DFT results

When InMe3 adsorbed on β-Si3N4(0001) with 6.0 NH2 and 6.0 NH per nm² (undissociated, 0.67 molecules/nm²) is calculated with r2SCAN+rVV10, the shortest bond from adsorbate In to surface N is 2.37 Å and the largest change in In-C bond length on adsorption is 0.026 Å.